Calculated properties

Q: What does DFT-r2SCAN give for rhombohedral MgSrS2O8 (R-3, #148)?
A: The ΔEf is -2.26 eV per atom.

Q: What does DFT-PBEsol give for MgHgS2 (P-4m2) (at 2 GPa) (remark: without LO-TO splitting)?
A: The highest-frequency Γ mode without LO–TO splitting is 370 1/cm.

Q: What does r2SCAN+SOC give for orthorhombic AuMgSr2 (Amm2, #38)?
A: The N(E) within ~0.2 eV of EF is 0.653 states/eV per atom and the average Fermi velocity is 4.152 10⁵ m/s.

Q: What does DFT-PBEsol give for tetragonal In4AuNi (P4/mmm, #123)?
A: The volume is 21.1 Å^3/atom.

Task: estimate the DFT-HSE06 result for rock-salt aluminium antimonide.
Answer: N(E) within ~0.4 eV of EF 0.433 states/eV per atom and maximum phonon frequency at Γ (simulation cell) 210.9 1/cm

Q: What does DFT-r2SCAN give for CsHS (P21/m) (-1% biaxial strain in the (010) plane)?
A: The d_max from S to its first coordination shell is 1.344 Å.

Q: What does BEEF-vdW give for monoclinic HgZn4MgO6 (C2, #5)?
A: The ΔEf is -1.32 eV per atom.

Q: What does DFT-PBEsol give for orthorhombic cadmium aluminum oxide (CdAl2O4) (Pnma, #62)?
A: The volume is 9.4 Å^3/atom.

Task: estimate the DFT-PBEsol result for tetragonal GeNb2SiSb2 (P-4m2, #115).
Answer: volume 18.3 Å^3/atom

Task: estimate the DFT-r2SCAN result for cubic Cu4PdHf (F-43m, #216) (remark: without LO-TO splitting).
Answer: highest-frequency Γ mode without LO–TO splitting 352 1/cm

Task: estimate the LDA+U result for Ni2SiO4 (Fd-3m) (+1.5% biaxial strain in the (111) plane).
Answer: magnetization M 0.57 μB per atom

Q: What does HISS give for rhombohedral Ga2PSb (R3m, #160)?
A: The volume is 24.0 Å^3/atom.

Task: estimate the DFT-PBEsol result for In2AlP2As (I-4m2).
Answer: hole effective mass (harmonic mean over directions) 0.156 mₑ, Voigt–Reuss–Hill shear modulus 33.33 GPa, aggregate Young's modulus Y (VRH) 86.17 GPa, elastic constant C11 122.6 GPa and elastic constant C12 32.59 GPa

Task: estimate the HSE12s result for tetragonal IrRuLaB2 (I-4m2, #119) (remark: without LO-TO splitting).
Answer: highest-frequency Γ mode without LO–TO splitting 612 1/cm

Q: What does r2SCAN+SOC give for monoclinic AlCdAuS3 (Cm, #8) (remark: doubtful)?
A: The hole effective mass (harmonic mean over directions) is 0.397 mₑ.

Task: estimate the MACE-MPA-0 (machine-learned potential) result for tetragonal PdCa2H4 (I4/mmm, #139).
Answer: lowest zone-centre optic mode frequency (negative when imaginary) 113.2 1/cm